r2SCAN+rVV10 with PBEsol's Born charges and ε∞ gives BaTiO3 (perovskite, 8 f.u.) with 1 Sc-for-Ti and 1 Ta-for-Ti substitutions (lowest arrangement found, stress-free, space group Cm, pseudocubic axes a ≤ b ≤ c, single domain at 0 K and fixed strain) (remark: this method missed its lab check; the cell is polar, so this may be a frozen ferroelectric's response) an isotropic average of the static dielectric tensor of 52.2, a static relative permittivity along the a axis of 63.6, a static κ along the b axis of 63.6 and a static permittivity εc of 29.2.